Within r2SCAN+rVV10//rev-vdW-DF2, CH3CHCH2/RhSi(011) (MnP-type, Si-terminated, axes b < a < c) (remark: the same calculation in rev-vdW-DF2 missed its lab check on binding energies) is found to have a harmonic Gibbs free energy of adsorption at 10 Pa and 200 °C of 0.26 eV, a harmonic Gibbs free energy of adsorption at 10 Pa and 300 °C of 0.53 eV and a harmonic Gibbs free energy of adsorption at 10 Pa and 400 °C of 0.80 eV.

the wet-etch step in which liquid water breaks the SiF2-Si bond on a Si(100)-like edge of the H-capped Si10 cage (model with 3 extra explicit waters, reacting associatively in pure water) was studied in ωB97M-V/C-PCM//B3LYP-D4 (remark: this method missed its lab check), where its effective activation Gibbs energy at 25 °C (maximum rise above the lowest preceding minimum, reactants included) equals 70.5 kJ mol⁻¹ and its common logarithm of the transition-state theory (TST) rate per bond per second in pure water at 25 °C equals 0.4.

Within ωB97M-V/SMD//B3LYP-D4 with no outer waters, the [FeF5(H2O)]²⁻ anion in water (octahedral, S = 5/2) is found to have a HOMO energy of -10.245 eV, a LUMO level (possibly a diffuse orbital) of 0.375 eV, a solvation energy from a continuum solvent model of -927.0 kJ mol⁻¹ and a dipole moment relative to the centre of mass of 7.47 D.

An O atom (bonded to 2 In and 2 Zn; 3.06 Å from the defect) at an O vacancy holding one H (charge +1; as H on metal; the missing O was bonded to 2 In and 2 Zn; nearest metals Zn at 2.0 Å, In at 2.3 Å, Zn at 2.4 Å, In at 2.5 Å and Zn at 2.9 Å) in amorphous multicomponent oxide with In, Ga and Zn cations in a mole ratio of 5:1:6 was studied in HSE06 on r2SCAN geometries (remark: such values missed their lab check; a learned potential made the glass), where its C_Q(¹⁷O) equals -3.45 MHz.

Within PBE0-D3(BJ)//ωB97X-D3(BJ), the gas-phase dissociation HfCl2(NMe2) → HfCl2 + NMe2 (remark: not checked against measurements) is found to have a bond dissociation energy at 0 K of 4.10 eV.

Within HSE06 ΔSCF on r2SCAN+rVV10 geometries, a Ge atom (in GeH2; bonded to 2 H, and to O and Si of the surface) of reacted GeH2 (turned into GeH3O (with OH from the slab, on Si)) on (101) face of alpha-cristobalite SiO2 carrying 4.9 hydroxyls per square nanometre as single silanols (adsorption density 0.61 nm⁻²) (remark: its lab check passed, but had no case like this; a 3p hole stands in for the 3d one; other products may be lower) is found to have a Ge 3d5/2 binding energy (referenced to the vacuum level of the adsorbate-free surface, calibrated to one measured line) of 36.47 eV.

Within ωB97M-V//ωB97X-D3(BJ), the gas-phase dissociation WO2Me → WO2 + CH3 (remark: not checked against measurements; spin-contaminated) is found to have a bond dissociation energy at 0 K of 3.42 eV.

A Fe interstitial (Fe(i)) in 4H-carborundum (net spin moment: 3 μB for charge +1, 2 μB for charge 0, metastable defect configuration for charge +1) was studied in HSE06 + one-dimensional multiphonon theory (remark: from an extrapolated curve; other routes probably dominate; such values missed their lab check badly, and real capture can be far faster), where its electron trapping cross-section at 300 K, direct multiphonon mechanism, trap charge +1 before capture equals 4e-19 cm², its electron trapping cross-section at 150 K, direct multiphonon mechanism, trap charge +1 before capture equals 4.3e-19 cm², its electron trapping cross-section at 450 K, direct multiphonon mechanism, trap charge +1 before capture equals 6.8e-19 cm², its direct multiphonon electron capture coefficient at 300 K for the defect in charge state +1 equals 7.8e-12 cm³/s, its activation energy of the electron capture cross-section near 300 K, charge state +1 equals 0.02 eV and its direct MPE hole capture cross section at 300 K (initial charge 0) equals 7.4e-23 cm².